mBEEF run on Ta3Nb in P4/mmm, tetragonal, neutral Ta-site vacancy (next to 4 Nb and 4 Ta), 32-atom supercell (remark: doubtful) finished: density of states within about 0.4 eV of the Fermi level = 1.206 states/eV per atom